Computed values

According to r2SCAN+rVV10, a Co$_\text{i}$ center in monoclinic As$_2$Se$_3$ (arsenic triselenide) (space group C2/m) (remark: this charge state isn't settled) has a r$_{min}$(Co–As), charge state q = +2 of 2.31 angstrom and a r$_{min}$(Co–As), charge state q = -1 of 2.33 angstrom.